bare hexagonal La2O3(0001), etch step *OH + *OH → *O + H2O(g) (H2O forming from OH and a neighbouring OH; once the site has reacted with 2 HBr), 1.20 nm² cell by RPBE//r2SCAN+rVV10 (remark: not checked against measurements; a higher saddle may lie on the way; includes a rearrangement after desorption; the initial surface may have a lower form) => overall barrier (largest rise from any state to a later one, desorption included) 1.22 eV
fluorinated α-phase Al2O3(0001) with 10.2 F per square nanometre, ligand transfer F* + Zn(CH3)2 → CH3* + ZnF(CH3), which hands CH3 to a top Al atom (originally bonded to 2 O and 2 F), in-plane supercell area: 1.37 nm2 by rev-vdW-DF2//r2SCAN+rVV10 (remark: r2SCAN+rVV10 missed its lab check on barriers; a more strongly bound state lies off this path; the starting site has a lower form) => overall barrier (largest rise from any state to a later one, desorption included) 0.92 eV
dimer-reconstructed Ge(100)-(2×1) surface with each dimer atom capped by one I, etch step (*Ge)2(*GeI)GeI + Br(g) → (*Ge)2GeIBr + *GeI• (Br• breaking the Ge-Ge dimer bond), in-plane supercell area: 1.28 nm2 by r2SCAN+rVV10 (remark: this method missed its lab check on barriers; a ligand bridges two atoms, which the equation doesn't show; its electronic state is in doubt; semilocal DFT tends to lower or remove radicals' barriers; the etchant has already bound at the start; the saddle may be that of another motion) => overall barrier (largest rise from any state to a later one) 0.28 eV
outward H diffusion at Cu(100), H_sub → H_ads between lowest-energy sites, starting depth ≤ 2.15 Å, weakest-bound of 6 adatoms per cell (10.2 nm⁻²), the rest coadsorbed by rev-vdW-DF2 (remark: not checked against measurements; a host atom moved far off its site; metastable, as a structure with another adatom moved lies lower; the saddle leads to a state with another adatom moved) => overall barrier (without zero-point energy) 0.00 eV
chlorine-terminated m-HfO2(-111) with a Cl surface density of 9.2 nm⁻², ligand transfer Cl* + H(Me2amd) → Me2amd* + HCl (Me2amd = N,N'-dimethylacetamidinate), which hands Me2amd to a top Hf atom (originally bonded to 4 O and 3 Cl), in-plane supercell area: 1.31 nm2 by ωB97M-V//r2SCAN+rVV10 (remark: r2SCAN+rVV10 missed its lab check on barriers; a lower path may exist; a surface atom is also pulled from its site; includes a rearrangement after desorption; includes the strain of a crowded layer; the saddle may be that of another motion) => overall barrier (largest rise from any state to a later one, desorption included) 2.45 eV
bare GaP(110), etch step *PH2 + *PH → *P + PH3(g) (PH3 forming from PH2 and a neighbouring PH; once the site has reacted with 3 HBr), 1.25 nm² cell by HSE06-D3(BJ)//r2SCAN+rVV10 (remark: not checked against measurements; a better way to the gas may need less; the initial surface may have a lower form) => overall barrier (largest rise from any state to a later one, desorption included) 2.45 eV
amorphous GaF3 model, ligand transfer F* + Hacac → acac* + HF, which hands acac to a top Ga atom (originally bonded to 5 F), in-plane supercell area: 1.39 nm2 by r2SCAN+rVV10 (remark: this method missed its lab check on barriers; a lower path may exist; one site of one small amorphous model; other bonds change too; the product has a lower form) => overall barrier (largest rise from any state to a later one, desorption included) 1.66 eV
(100)-oriented HfF4 surface, ligand transfer F* + SiBr4 → Br* + SiFBr3, which hands Br to a top Hf atom (originally bonded to 6 F), in-plane supercell area: 1.52 nm2 by rev-vdW-DF2//r2SCAN+rVV10 (remark: r2SCAN+rVV10 missed its lab check on barriers; a more strongly bound state lies off this path; the product has a lower form) => overall barrier (largest rise from any state to a later one, desorption included) 0.87 eV